{"formula": "cubic W", "sg": "Im-3m", "case": "exchange of a solute Ga atom with a neighboring W vacancy, jump vector (0.5, 0.5, 0.5) in fractional coordinates, jump length 2.74 Å", "xc": "DFT (r2SCAN)", "remark": "not checked against measurements", "migration barrier [eV]": 0.31}